DFT (r2SCAN) run on BiSbO4 (space group Pnna) finished: formation energy from the elements = -1.51 eV/atom
DFT (r2SCAN) run on orthorhombic W₂GaGeSi₂ (space group #39), (100) face finished: workfunction = 4.19 eV
DFT (r2SCAN) run on Co3ZnN (space group Pm-3m) finished: K0 = 218 GPa
r2SCAN+rVV10 run on tetragonal KSr₂Cr₄P₄ (space group #129) finished: magnetization M = 0.00 μB/atom
r2SCAN+rVV10 run on tetragonal KPdVO₄ (space group #85), (001) face finished: ionization potential (IP) = 4.17 eV
DFT (r2SCAN) run on Ni3Hg2Al2 (space group I4/mmm) finished: density ρ = 10.50 g/cm^3, atomisation energy per atom = 3.44 eV/atom, total DOS at the Fermi energy = 0.402 per eV per atom
DFT (r2SCAN) run on monoclinic In₂Mo₅O₁₀ (space group #12) finished: volume = 11.5 Å3/atom
DFT (r2SCAN) run on monoclinic Hf₄TiC₄N (space group #12) finished: G = 202 GPa, elastic modulus = 478 GPa